When the O recoil in silicon(IV) oxide (α-quartz structure, PKA coordinated by 2 Si, 180-atom supercell, T = 0 K, recoil directed toward a bonded neighbor ~3° off that bond axis, 3° from the direction to a bonded atom and 71° from the c axis, impact parameter 0.1 Å to the Si atom 1.6 Å ahead, single trajectory at a PKA energy of 51.4 eV) is calculated with r2SCAN molecular dynamics, the final N_vac(O) is 1, the final N_vac(Si) is 1, the total number of atoms left in interstitial, off-lattice or antisite positions is 16, the number of atoms relocated to another lattice site of their own species is 0.00 and the final PKA displacement is 3.9 Å.